Si1 Ti2 (P6₃/mmc, No. 194) was studied in DFT-LDA, where its energy per atom referenced to the P6̄2m structure equals 19.48 meV/atom.

Within SCAN, Ag5 Pt1 (P6̄m2, No. 187) (remark: doubtful: it includes the strain energy of another functional's geometry) is found to have an energy per atom referenced to the P6̄2m structure of -10.15 meV/atom.

Within LDA (VWN), Ti2Ge (I4/mmm) (remark: doubtful: it includes the strain energy of another functional's geometry) is found to have an energy per atom referenced to the P6̄2m structure of 15.80 meV/atom.

Ge1 Pd2 (I4/mmm, No. 139) was studied in PET-OMat-S (machine-learned potential), where its energy per atom referenced to the P6̄2m structure equals 80.96 meV/atom.

Ge1 Nb1 Ti1 (I4/mmm, No. 139) was studied in HSEsol (remark: doubtful: it includes the strain energy of another functional's geometry), where its energy per atom referenced to the P6̄2m structure equals 70.77 meV/atom.